Computed values

Cu2SiSe4 [I-42m, No. 121]; DFT-r2SCAN; B0 41 GPa
Ca2MgWO6 [I4/m, No. 87]; DFT-r2SCAN; ΔEf -2.98 eV/atom
Ti4SnS8 [R-3m, No. 166]; DFT-r2SCAN; Vzz at the Sn nucleus -4.24 ×10²¹ V/m²; asymmetry parameter of the electric field gradient at Sn 0.00
LaAuGe [P-6m2, No. 187]; DFT-r2SCAN; germanium 4s occupation number per atom 1.4; germanium 4s band centre (filled states only, Fermi level at zero) -8.50 eV; germanium 4p occupation number per atom 3.2; germanium 4p band centre (filled states only, Fermi level at zero) -2.37 eV